crystal, space group, case, method, remark, highest zone-center phonon [cm⁻¹]
MgBeSn2P2As2, P1, +1% biaxial strain in the (001) plane, r²SCAN, without LO-TO splitting, 508
Ag2Ga2SeSTe2, C2, biaxially strained by +0.5% in the (001) plane, HSE, without LO-TO splitting, 320
hcp Ar, -, pressure: 8 GPa, r2SCAN+D3(BJ), without LO-TO splitting, 209
Ta2ZnAl, Amm2, -, r²SCAN, without LO-TO splitting, 387
ordered Sr0.75Ca0.25O, Pm-3m, "ε_[001] = -1%, uniaxial", r²SCAN, without LO-TO splitting, 358
Ba2GeO4, I4/mmm, "+2% uniaxial strain along [001], other dimensions held", HISS, without LO-TO splitting, 554
Sr2F2ClBr, P4mm, -, GGA-PBEsol, without LO-TO splitting, 300
NiPd5Ag2, P2/m, on the lattice of Pd5PtAg2, r²SCAN, without LO-TO splitting, 214
NiAu2CuSn2, Immm, "+2.25% uniaxial strain along [001], other dimensions held", r²SCAN, without LO-TO splitting, 175
NbWMo2, F-43m, -, PET-OMAD-S (machine-learned potential), without LO-TO splitting, 236
Cs2NaCdF6, Fm-3m, -, HSE, doubtful: the cell's symmetry or starting geometry may have kept it from a lower structure; without LO-TO splitting, 389
PbSe2, Pa-3, biaxially strained by -1.2% in the (111) plane, SevenNet-0 (machine-learned potential), without LO-TO splitting, 230